Relaxed structures from a DFT study of Au on Ta's site at the 1/2⟨111⟩ 71° mixed dislocation in Ta (Im-3m)

They can include metastable forms and reference structures, such as a clean host or a free molecule. Learned potentials proposed many of the starting structures, and made any amorphous part.

The defect in the dipole's cell (AuTa413), relaxed in PBEsol with the first 231 atoms held:
414
Lattice="30.8487 0 -0.4737 1.2608 27.9065 0.4453 0 0 8.5265" pbc="T T T"
Ta 14.874 15.332 0.028
Ta 7.152 10.682 0.148
Ta 10.999 13.112 0.087
Ta 7.092 15.407 0.147
Ta 19.155 22.257 0.098
Ta 10.897 8.396 0.165
Ta 3.28 12.8 0.208
Ta 23.549 24.294 0.231
Ta 4.018 3.467 0.433
Ta 8.194 5.916 0.442
Ta 27.9 21.998 0.473
Ta 8.321 1.388 0.553
Ta 12.544 3.618 0.685
Ta 25.194 19.517 0.75
Ta 13.573 13.009 0.996
Ta 13.613 17.757 0.997
Ta 17.624 19.985 0.979
Ta 9.647 20.142 1.04
Ta 5.534 22.376 1.026
Ta 13.698 22.417 1.038
Ta 1.227 24.447 0.955
Ta 9.606 24.735 1.019
Ta 5.402 26.893 0.951
Ta 6.077 8.172 1.098
Ta 9.707 10.812 1.052
Ta 5.829 12.969 1.112
Ta 9.69 15.467 1.05
Ta 5.74 17.719 1.105
Ta 21.946 22.139 1.067
Ta 17.883 24.565 1.094
Ta 13.751 26.983 1.077
Ta 1.963 15.114 1.179
Ta 1.703 19.909 1.154
Ta 26.382 24.253 1.28
Ta 2.677 1.157 1.415
Ta 6.875 3.611 1.431
Ta 30.835 22.162 1.491
Ta 11.108 1.388 1.567
Ta 11.217 5.923 1.664
Ta 31.465 17.425 1.678
Ta 27.564 19.526 1.82
Ta 8.526 8.387 1.937
Ta 16.213 17.662 1.913
Ta 20.225 19.872 1.871
Ta 4.061 24.584 1.924
Ta 8.203 26.988 1.936
Ta 12.26 10.707 1.957
Ta 8.401 13.1 2.016
Ta 12.291 15.434 1.957
Ta 8.356 17.796 2.011
Ta 4.319 20.026 2.043
Ta 12.322 20.127 1.968
Ta 16.417 22.349 1.992
Ta 8.263 22.433 1.974
Ta 12.353 24.729 1.994
Ta 4.626 10.489 2.079
Ta 4.515 15.278 2.082
Ta 24.877 21.99 2.094
Ta 20.705 24.43 2.068
Ta 16.543 26.885 2.065
Ta 5.258 5.752 2.266
Ta 29.218 24.302 2.327
Ta 5.515 1.293 2.397
Ta 9.711 3.66 2.478
Ta 13.907 1.295 2.568
Ta 22.75 19.713 2.738
Ta 30.013 19.743 2.659
Ta 2.568 26.757 2.815
Ta 10.998 13.112 2.929
Ta 14.874 15.332 2.871
Ta 10.988 17.809 2.925
Ta 14.983 20.069 2.899
Ta 2.786 22.284 2.927
Ta 19.155 22.257 2.94
Ta 10.982 22.448 2.926
Ta 6.848 24.683 2.892
Ta 10.978 27.022 2.926
Ta 10.897 8.396 3.007
Ta 7.152 10.682 2.99
Ta 7.092 15.407 2.989
Ta 3.157 17.596 3.046
Ta 6.974 20.103 2.959
Ta 15.106 24.668 2.965
Ta 3.28 12.8 3.051
Ta 23.549 24.294 3.073
Ta 4.018 3.467 3.275
Ta 8.194 5.916 3.284
Ta 27.9 21.998 3.315
Ta 8.321 1.388 3.396
Ta 12.544 3.618 3.527
Ta 25.193 19.517 3.592
Ta 13.573 13.009 3.838
Ta 13.613 17.757 3.839
Ta 17.624 19.985 3.821
Ta 1.227 24.447 3.798
Ta 5.402 26.893 3.793
Ta 6.078 8.172 3.94
Ta 9.707 10.812 3.894
Ta 9.69 15.466 3.893
Ta 5.74 17.719 3.947
Ta 9.647 20.142 3.882
Ta 21.946 22.139 3.909
Ta 5.534 22.376 3.869
Ta 13.698 22.417 3.88
Ta 17.883 24.565 3.937
Ta 9.606 24.735 3.861
Ta 13.751 26.983 3.919
Ta 5.829 12.969 3.954
Ta 1.963 15.114 4.021
Ta 1.703 19.909 3.996
Ta 26.382 24.253 4.122
Ta 2.677 1.157 4.257
Ta 6.875 3.611 4.273
Ta 30.835 22.162 4.333
Ta 11.108 1.388 4.409
Ta 11.216 5.923 4.506
Ta 31.465 17.425 4.52
Ta 27.564 19.526 4.662
Ta 20.225 19.872 4.714
Ta 8.527 8.387 4.779
Ta 12.26 10.707 4.799
Ta 12.291 15.434 4.799
Ta 16.213 17.662 4.755
Ta 12.322 20.127 4.81
Ta 16.417 22.349 4.834
Ta 8.263 22.433 4.816
Ta 4.061 24.584 4.767
Ta 12.353 24.729 4.836
Ta 8.203 26.988 4.778
Ta 4.626 10.489 4.921
Ta 8.401 13.1 4.858
Ta 4.515 15.278 4.924
Ta 8.356 17.796 4.853
Ta 4.319 20.026 4.885
Ta 24.877 21.99 4.937
Ta 20.705 24.43 4.911
Ta 16.543 26.885 4.907
Ta 5.258 5.752 5.108
Ta 5.515 1.293 5.239
Ta 29.218 24.302 5.169
Ta 9.711 3.66 5.32
Ta 13.907 1.295 5.41
Ta 30.013 19.743 5.501
Ta 22.75 19.713 5.581
Ta 14.874 15.332 5.713
Ta 14.984 20.069 5.741
Ta 6.848 24.683 5.734
Ta 2.568 26.757 5.657
Ta 10.897 8.396 5.849
Ta 7.152 10.682 5.833
Ta 10.999 13.113 5.771
Ta 7.092 15.407 5.831
Ta 10.988 17.809 5.767
Ta 6.974 20.103 5.801
Ta 2.786 22.284 5.769
Ta 19.155 22.257 5.782
Ta 10.982 22.448 5.768
Ta 15.106 24.668 5.807
Ta 10.978 27.022 5.768
Ta 3.28 12.8 5.893
Ta 3.157 17.596 5.889
Ta 23.549 24.295 5.915
Ta 4.018 3.467 6.117
Ta 8.194 5.916 6.127
Ta 8.321 1.388 6.238
Ta 27.899 21.998 6.158
Ta 12.544 3.618 6.369
Ta 25.194 19.517 6.434
Ta 1.227 24.447 6.64
Ta 5.402 26.893 6.635
Ta 9.707 10.812 6.736
Ta 13.573 13.009 6.68
Ta 9.69 15.467 6.735
Ta 13.613 17.757 6.681
Ta 17.624 19.985 6.663
Ta 9.647 20.142 6.724
Ta 5.534 22.376 6.711
Ta 13.698 22.417 6.722
Ta 9.606 24.735 6.703
Ta 6.077 8.172 6.782
Ta 5.829 12.969 6.796
Ta 5.74 17.719 6.789
Ta 1.703 19.909 6.838
Ta 21.946 22.139 6.751
Ta 17.883 24.565 6.779
Ta 13.751 26.983 6.761
Ta 1.963 15.114 6.864
Ta 26.382 24.253 6.964
Ta 2.677 1.157 7.099
Ta 6.875 3.611 7.115
Ta 30.835 22.162 7.175
Ta 11.108 1.388 7.251
Ta 11.217 5.923 7.347
Ta 31.465 17.425 7.362
Ta 27.564 19.526 7.504
Ta 8.527 8.387 7.621
Ta 12.26 10.707 7.641
Ta 12.291 15.434 7.642
Ta 16.213 17.662 7.598
Ta 20.225 19.872 7.555
Ta 4.061 24.584 7.609
Ta 8.203 26.988 7.62
Ta 8.401 13.1 7.7
Ta 8.356 17.796 7.695
Ta 4.319 20.026 7.727
Ta 12.322 20.127 7.653
Ta 16.417 22.349 7.676
Ta 8.263 22.433 7.659
Ta 12.353 24.729 7.678
Ta 16.543 26.885 7.75
Ta 4.626 10.49 7.763
Ta 4.515 15.278 7.767
Ta 24.877 21.99 7.778
Ta 20.705 24.43 7.752
Ta 5.258 5.752 7.95
Ta 29.218 24.303 8.01
Ta 5.515 1.293 8.081
Ta 9.712 3.66 8.162
Ta 13.907 1.295 8.252
Ta 30.014 19.743 8.343
Ta 22.751 19.713 8.422
Ta 2.568 26.757 8.5
Ta 10.988 17.809 8.61
Ta 6.974 20.103 8.643
Ta 14.983 20.069 8.584
Ta 2.786 22.284 8.612
Ta 10.982 22.448 8.611
Ta 6.848 24.683 8.577
Ta 15.106 24.668 8.65
Ta 10.978 27.022 8.611
Ta 3.157 17.596 8.731
Ta 22.346 0.932 -0.162
Ta 18.214 3.35 -0.179
Ta 30.351 10.194 -0.192
Ta 30.263 14.943 -0.199
Ta 26.488 3.173 -0.099
Ta 22.403 5.507 -0.121
Ta 30.552 5.537 -0.115
Ta 26.435 7.776 -0.126
Ta 18.462 7.927 -0.058
Ta 22.484 10.149 -0.081
Ta 26.406 12.453 -0.131
Ta 22.521 14.898 -0.084
Ta 30.691 1.021 -0.037
Ta 14.78 10.531 0.032
Ta 18.662 12.705 -0.027
Ta 3.541 8.004 0.233
Ta 19.362 26.75 0.204
Ta 27.772 26.524 0.361
Ta 16.731 1.161 0.71
Ta 25.111 0.895 0.831
Ta 20.985 3.238 0.786
Ta 25.105 5.476 0.827
Ta 16.945 5.655 0.819
Ta 29.126 7.809 0.791
Ta 25.101 10.098 0.825
Ta 28.998 12.5 0.766
Ta 25.092 14.796 0.828
Ta 28.94 17.23 0.766
Ta 29.24 3.234 0.864
Ta 21.121 7.847 0.856
Ta 17.314 10.372 0.936
Ta 21.216 12.585 0.879
Ta 17.432 15.198 0.941
Ta 21.31 17.378 0.882
Ta 13.339 8.197 1.018
Ta 2.088 10.318 1.183
Ta 22.186 26.616 1.19
Ta 2.458 5.629 1.302
Ta 30.579 26.62 1.361
Ta 19.553 1.029 1.691
Ta 15.391 3.482 1.689
Ta 27.73 10.111 1.748
Ta 27.691 14.81 1.74
Ta 27.888 0.926 1.82
Ta 23.74 3.196 1.768
Ta 27.817 5.486 1.786
Ta 19.687 5.572 1.77
Ta 23.773 7.789 1.766
Ta 19.891 10.242 1.849
Ta 23.804 12.467 1.803
Ta 19.973 15.05 1.849
Ta 23.832 17.202 1.798
Ta 15.866 8.039 1.883
Ta 16.119 12.859 1.907
Ta 0.727 12.634 2.147
Ta 0.925 7.887 2.186
Ta 24.985 26.525 2.19
Ta 1.181 3.33 2.305
Ta 30.264 14.945 2.645
Ta 22.344 0.932 2.68
Ta 26.489 3.172 2.734
Ta 18.216 3.35 2.663
Ta 22.396 5.493 2.715
Ta 30.554 5.539 2.728
Ta 14.148 5.772 2.691
Ta 26.454 7.777 2.71
Ta 30.352 10.192 2.651
Ta 26.408 12.454 2.702
Ta 26.385 17.101 2.705
Ta 30.691 1.02 2.806
Ta 18.46 7.929 2.775
Ta 22.477 10.161 2.755
Ta 18.661 12.709 2.817
Ta 22.518 14.898 2.759
Ta 18.781 17.537 2.821
Ta 14.78 10.531 2.874
Ta 19.364 26.753 3.047
Ta 3.539 8.004 3.076
Ta 27.773 26.525 3.204
Ta 16.732 1.163 3.553
Ta 20.999 3.258 3.637
Ta 29.104 7.811 3.641
Ta 29.003 12.503 3.61
Ta 28.94 17.231 3.607
Ta 25.112 0.891 3.674
Ta 29.242 3.233 3.706
Ta 25.13 5.442 3.657
Ta 16.944 5.654 3.662
Ta 21.077 7.849 3.685
Ta 25.119 10.135 3.653
Ta 21.223 12.569 3.727
Ta 25.093 14.798 3.669
Ta 21.311 17.378 3.725
Ta 17.309 10.373 3.779
Ta 17.433 15.197 3.783
Ta 13.34 8.197 3.859
Ta 2.086 10.318 4.025
Ta 22.187 26.618 4.032
Ta 2.457 5.629 4.144
Ta 30.578 26.621 4.202
Ta 19.553 1.029 4.53
Ta 15.391 3.482 4.531
Ta 23.74 3.199 4.605
Ta 27.82 5.486 4.623
Ta 19.689 5.571 4.609
Au 23.775 7.793 4.631
Ta 27.727 10.113 4.586
Ta 23.802 12.472 4.64
Ta 27.69 14.81 4.585
Ta 23.832 17.203 4.641
Ta 27.887 0.929 4.667
Ta 15.869 8.039 4.731
Ta 19.888 10.244 4.684
Ta 16.119 12.86 4.749
Ta 19.976 15.044 4.688
Ta 0.922 7.887 5.026
Ta 0.728 12.635 4.99
Ta 24.985 26.526 5.032
Ta 1.182 3.331 5.147
Ta 22.346 0.927 5.522
Ta 18.214 3.35 5.505
Ta 14.15 5.772 5.533
Ta 30.354 10.194 5.492
Ta 26.398 12.437 5.545
Ta 30.263 14.943 5.486
Ta 26.384 17.1 5.547
Ta 30.69 1.022 5.647
Ta 26.476 3.192 5.577
Ta 22.377 5.47 5.577
Ta 30.554 5.536 5.569
Ta 26.484 7.776 5.572
Ta 18.484 7.928 5.617
Ta 22.467 10.186 5.616
Ta 22.521 14.899 5.601
Ta 14.782 10.532 5.717
Ta 18.658 12.708 5.656
Ta 18.781 17.538 5.663
Ta 3.541 8.004 5.918
Ta 19.362 26.751 5.889
Ta 27.772 26.527 6.046
Ta 16.732 1.161 6.395
Ta 28.998 12.504 6.45
Ta 28.939 17.229 6.45
Ta 25.114 0.894 6.515
Ta 20.986 3.236 6.48
Ta 29.241 3.233 6.548
Ta 25.112 5.463 6.517
Ta 16.944 5.657 6.502
Ta 21.104 7.849 6.545
Ta 29.127 7.811 6.484
Ta 25.109 10.109 6.515
Ta 25.094 14.797 6.511
Ta 17.312 10.37 6.62
Ta 21.213 12.586 6.571
Ta 17.432 15.199 6.623
Ta 21.31 17.378 6.566
Ta 13.342 8.198 6.701
Ta 2.087 10.318 6.867
Ta 22.186 26.617 6.873
Ta 2.458 5.63 6.986
Ta 30.576 26.623 7.044
Ta 19.552 1.027 7.378
Ta 23.739 3.196 7.442
Ta 15.392 3.482 7.373
Ta 19.69 5.568 7.446
Ta 27.725 10.113 7.423
Ta 27.691 14.813 7.424
Ta 27.888 0.927 7.506
Ta 27.819 5.487 7.461
Ta 23.772 7.79 7.493
Ta 19.885 10.242 7.524
Ta 23.801 12.469 7.479
Ta 19.974 15.044 7.533
Ta 23.831 17.203 7.483
Ta 15.868 8.04 7.57
Ta 16.12 12.86 7.592
Ta 0.727 12.634 7.832
Ta 0.924 7.887 7.872
Ta 24.985 26.525 7.874
Ta 1.182 3.331 7.99
Ta 14.149 5.772 8.375
Ta 26.385 17.1 8.389
Ta 18.78 17.538 8.505

The defect in the perfect supercell (AuTa215), relaxed in PBEsol with the first 36 atoms held:
216
Lattice="21.4369 0 -0.9474 12.0583 20.8855 0 0 0 8.5265" pbc="T T T"
Ta 8.039 9.283 0
Ta 12.058 11.603 0
Ta 24.117 13.924 0
Ta 20.097 16.244 0
Ta 10.719 9.283 0.947
Ta 6.699 11.603 0.947
Ta 18.757 13.924 0.947
Ta 22.777 16.244 0.947
Ta 9.379 6.962 1.895
Ta 9.379 11.603 1.895
Ta 21.437 13.924 1.895
Ta 21.437 18.565 1.895
Ta 8.039 9.283 2.842
Ta 12.058 11.603 2.842
Ta 24.117 13.924 2.842
Ta 20.097 16.244 2.842
Ta 10.719 9.283 3.79
Ta 6.699 11.603 3.79
Ta 18.757 13.924 3.79
Ta 22.777 16.244 3.79
Ta 9.379 6.962 4.737
Ta 9.379 11.603 4.737
Ta 21.437 13.924 4.737
Ta 21.437 18.565 4.737
Ta 8.039 9.283 5.684
Ta 12.058 11.603 5.684
Ta 24.117 13.924 5.684
Ta 20.097 16.244 5.684
Ta 10.719 9.283 6.632
Ta 6.699 11.603 6.632
Ta 18.757 13.924 6.632
Ta 22.777 16.244 6.632
Ta 9.379 6.962 7.579
Ta 9.379 11.603 7.579
Ta 21.437 13.924 7.579
Ta 21.437 18.565 7.579
Ta 8.039 0.001 0
Ta 16.086 0.005 -0.001
Ta 4.005 2.32 -0.001
Ta 12.062 2.321 0.004
Au 20.097 2.321 0.001
Ta 8.039 4.642 0
Ta 16.086 4.636 -0.001
Ta 24.108 4.636 0
Ta 20.098 6.949 0
Ta 4.021 6.96 0
Ta 12.059 6.962 0.001
Ta 16.08 9.281 -0.003
Ta 24.116 9.281 0.003
Ta 20.098 11.6 0
Ta 8.039 13.924 0
Ta 16.078 13.923 -0.002
Ta 12.057 16.246 0.001
Ta 28.137 16.246 -0.003
Ta 16.078 18.567 0
Ta 24.119 18.565 0
Ta 32.155 18.578 -0.001
Ta 2.672 0.005 0.948
Ta 10.719 0 0.948
Ta 6.695 2.321 0.943
Ta 14.752 2.321 0.948
Ta 10.719 4.641 0.948
Ta 22.771 6.95 0.946
Ta 6.697 6.962 0.947
Ta 14.738 6.96 0.948
Ta 18.759 9.281 0.947
Ta 14.738 11.604 0.949
Ta 22.777 11.603 0.947
Ta 10.717 13.927 0.948
Ta 26.795 13.923 0.948
Ta 18.757 18.565 0.946
Ta 26.795 18.567 0.947
Ta 18.739 4.67 0.963
Ta 14.736 16.246 0.95
Ta 30.793 20.856 0.967
Ta 5.359 -0.002 1.894
Ta 13.401 0.001 1.895
Ta 1.376 2.319 1.91
Ta 9.38 2.32 1.895
Ta 17.412 2.319 1.902
Ta 5.358 4.642 1.894
Ta 13.4 4.641 1.895
Ta 21.439 4.644 1.893
Ta 17.416 6.967 1.897
Ta 5.358 9.281 1.895
Ta 13.398 9.283 1.893
Ta 21.437 9.279 1.893
Ta 17.417 11.604 1.894
Ta 25.456 11.602 1.895
Ta 13.396 13.925 1.895
Ta 9.379 16.246 1.895
Ta 17.417 16.246 1.895
Ta 25.457 16.243 1.893
Ta 13.391 18.577 1.893
Ta 29.473 18.559 1.897
Ta 8.04 0 2.841
Ta 16.087 0.005 2.838
Ta 4.026 2.32 2.842
Ta 12.059 2.321 2.843
Ta 8.04 4.641 2.842
Ta 16.087 4.635 2.839
Ta 24.106 4.636 2.837
Ta 20.098 6.95 2.838
Ta 4.017 6.96 2.842
Ta 12.06 6.962 2.842
Ta 16.079 9.28 2.842
Ta 24.116 9.282 2.843
Ta 20.097 11.602 2.842
Ta 8.037 13.923 2.841
Ta 16.076 13.926 2.841
Ta 12.057 16.249 2.842
Ta 28.137 16.247 2.843
Ta 16.075 18.566 2.841
Ta 24.119 18.565 2.842
Ta 32.154 18.577 2.839
Ta 12.059 20.879 2.846
Ta 20.099 2.319 2.865
Ta 2.669 0.005 3.785
Ta 10.717 0 3.789
Ta 18.761 0.009 3.793
Ta 6.697 2.321 3.79
Ta 14.731 2.319 3.797
Ta 22.768 2.32 3.791
Ta 10.717 4.642 3.789
Ta 18.763 4.633 3.793
Ta 6.698 6.961 3.79
Ta 14.739 6.958 3.79
Ta 22.781 6.969 3.796
Ta 18.761 9.279 3.788
Ta 14.737 11.605 3.79
Ta 22.776 11.603 3.79
Ta 10.717 13.926 3.789
Ta 26.797 13.925 3.788
Ta 14.738 16.245 3.791
Ta 18.756 18.565 3.79
Ta 26.797 18.569 3.791
Ta 5.355 0 4.736
Ta 13.403 0 4.738
Ta 21.431 0.009 4.733
Ta 9.379 2.321 4.737
Ta 17.427 2.322 4.735
Ta 5.355 4.642 4.736
Ta 13.403 4.642 4.737
Ta 21.434 4.631 4.732
Ta 17.415 6.969 4.73
Ta 5.36 9.283 4.737
Ta 13.397 9.283 4.737
Ta 21.436 9.279 4.736
Ta 17.419 11.601 4.736
Ta 25.456 11.602 4.738
Ta 13.397 13.926 4.738
Ta 9.379 16.248 4.738
Ta 17.419 16.244 4.737
Ta 25.456 16.244 4.737
Ta 13.401 18.558 4.744
Ta 29.472 18.557 4.73
Ta 8.041 -0.001 5.685
Ta 16.088 0.006 5.689
Ta 4.027 2.322 5.676
Ta 12.061 2.321 5.683
Ta 20.096 2.321 5.661
Ta 8.04 4.642 5.685
Ta 16.089 4.636 5.689
Ta 24.107 4.637 5.689
Ta 4.018 6.959 5.683
Ta 12.06 6.962 5.684
Ta 20.099 6.95 5.687
Ta 16.078 9.281 5.683
Ta 24.115 9.28 5.683
Ta 20.098 11.601 5.685
Ta 8.039 13.923 5.684
Ta 16.078 13.922 5.684
Ta 12.055 16.248 5.686
Ta 28.137 16.245 5.683
Ta 16.077 18.569 5.684
Ta 24.118 18.566 5.684
Ta 32.155 18.577 5.688
Ta 2.671 0.006 6.635
Ta 10.718 0.001 6.632
Ta 6.699 2.32 6.631
Ta 14.732 2.322 6.631
Ta 10.718 4.641 6.632
Ta 18.757 4.647 6.628
Ta 6.697 6.962 6.632
Ta 14.741 6.96 6.633
Ta 22.78 6.968 6.629
Ta 18.759 9.278 6.631
Ta 14.739 11.601 6.632
Ta 22.779 11.604 6.632
Ta 10.719 13.925 6.632
Ta 26.797 13.925 6.632
Ta 14.737 16.247 6.631
Ta 30.815 16.248 6.633
Ta 18.756 18.565 6.632
Ta 26.799 18.567 6.632
Ta 30.814 20.883 6.633
Ta 5.358 0.001 7.579
Ta 13.4 0 7.58
Ta 1.346 2.322 7.572
Ta 9.378 2.321 7.579
Ta 17.382 2.322 7.563
Ta 5.357 4.64 7.579
Ta 13.399 4.643 7.58
Ta 21.46 4.67 7.559
Ta 17.425 6.95 7.581
Ta 5.359 9.284 7.581
Ta 13.399 9.281 7.579
Ta 21.436 9.281 7.578
Ta 17.419 11.602 7.579
Ta 25.457 11.604 7.578
Ta 13.399 13.923 7.58
Ta 17.418 16.244 7.581
Ta 25.458 16.246 7.579
Ta 13.399 18.561 7.577
Ta 29.482 18.578 7.58
Ta 12.078 20.857 8.51
